| formula | space group | functional | remark | result | lab value |
|---|---|---|---|---|---|
| YBe$_2$Si$_2$ | I4/mmm | r²SCAN | - | ρ 3.67 g/cm³; crystal binding energy relative to isolated atoms 4.55 eV/atom; density of states at the Fermi energy 0.33 per eV per atom | - |
| WOsGe | Pnma | r²SCAN | - | bulk modulus B 269 GPa | - |
| silver metavanadate (AgVO$_3$) | Cmme | GGA-PBE | - | ρ 3.06 g/cm³; crystal binding energy relative to isolated atoms 5.15 eV/atom | AgVO3 (orthorhombic): density 5200 kg/m³ |
| OsBe | Pm$\bar{3}$m | GGA-PBE | - | enthalpy of formation -0.02 eV/atom | - |
| KCrO3F | Cc | r2SCAN+rVV10 | - | ρ 2.82 g/cm³; ΔE vs. competing phases 3 meV atom⁻¹; crystal binding energy relative to isolated atoms 4.57 eV/atom | KCrO3F (tetragonal, I41/a): density 2.66 g/cm³ (single crystal) |
| Rb$_3$AuGe$_4$ | Pmmn | r2SCAN+rVV10 | - | ρ 4.78 g/cm³; ΔE vs. competing phases -47 meV atom⁻¹; crystal binding energy relative to isolated atoms 3.12 eV/atom | - |
| ordered inverse spinel magnesium orthotitanate | - | r2SCANh | - | theoretical direct band gap 4.94 eV; ρ 3.58 g/cm³; ΔE vs. competing phases 5 meV atom⁻¹ | density 3.52 g/cm³ (tetragonal) |
| Li4CoFe3O8 | C2/m | r2SCAN+U | - | magnetic moment 1.19 μB per atom | - |
| B2 HfRh | - | r²SCAN | - | magnetic moment 0.00 μB per atom | - |
| CsMn$_2$Au$_4$Zn$_2$ | C2/m | r²SCAN | - | bulk modulus B 65 GPa | - |
| SrHgCdF6 | P-6 | r2SCAN+rVV10 | - | volume per atom 12.8 A^3/atom | - |
| CdVO$_3$ | Pnma | r²SCAN | - | theoretical bandgap 0.92 eV | - |
| KRhO3 | Pm-3m | r²SCAN | - | maximum local magnetic moment 1.03 μ_B; μ_0M_s 0.45 T; spin polarization ratio at the Fermi energy (absolute value) 62 % | - |
| Rb$_3$(OH)$_3$·2H$_2$O | Imm2 | r2SCAN+rVV10 | - | enthalpy of formation -1.31 eV/atom | - |
| LuSc3S6 | C2/m | r²SCAN | - | ρ 3.81 g/cm³; ΔE vs. competing phases 13 meV atom⁻¹; crystal binding energy relative to isolated atoms 5.63 eV/atom | - |
| Hf3Ta5V16 | P-43m | r²SCAN | the magnetic order is undecided | maximum local magnetic moment 0.25 μ_B; μ_0M_s 0.17 T; spin polarization ratio at the Fermi energy (absolute value) 39 %; lowest energy among non-FM spin configurations, referenced to FM 3 meV per magnetic atom | - |